Computed values

According to PET-OMat-S (machine-learned potential), ordered Hf₀.₅Zr₀.₅Ta₀.₇₅Nb₀.₂₅Sn (C2, monoclinic) (remark: doubtful: the cell and its end members may not have kept one structure) has a mixing enthalpy with respect to I4mm HfZrNb₂Sn₂ and I4mm HfZrTa₂Sn₂ of -0.578 meV/atom.